DFT results

first intermediate in the aqueous cleavage of the Si-O bond of SiF2-O in the ring SiF2O(SiH2O) (a cluster model of strained SiO2) by water, 3 further explicit waters, in pure water, associative path; at this point: adduct
functional: ωB97M-V/SMD//B3LYP-D4
Si-O WBO (bond to leaving group): 0.52
intrinsic atomic orbital (IAO) charge on the Si center: 1.98 e
intrinsic atomic orbital (IAO) charge of the departing oxygen: -1.04 e

the aqueous conversion of [Fe(C5H9NO2)(OH)(H2O)4]²⁺ (octahedral, sextet, ligand bound by 1 carboxyl O, protonated at amine N) to [Fe(C5H9NO2)(OH)(H2O)3]²⁺ (octahedral, sextet, ligand bound by 2 carboxyl O, protonated at amine N), balanced by liquid water; ligand, in any protonation state: L-prolinate
functional: LC-ωPBE-D3(BJ)/SMD//B3LYP-D4 with no outer waters
remark: not checked against measurements
standard Gibbs energy change at 25 °C: 10.6 kJ mol⁻¹